rhombohedral ZrTi6Sn4 (No. 166) (-2% biaxial strain parallel to (0001)) was studied in DFT-PBEsol, where its density of states within about 0.4 eV of the Fermi level equals 0.989 states/eV per atom, its energy relative to the unstrained cell equals 13.10 meV/atom and its mean in-plane stress, positive in tension equals -5.650 GPa.

Within LAK, monoclinic CoPd2NiSi4 (No. 6) (biaxially strained by -3% in the (001) plane, cell otherwise fixed) is found to have a density of states within about 0.4 eV of the Fermi level of 0.247 states/eV per atom.